Calculated properties

| crystal | symmetry | method | elastic-constant Debye temperature TD [K] |
|---|---|---|---|
| tetragonal TiWC2 | P4/mmm | revPBE | 692.4 |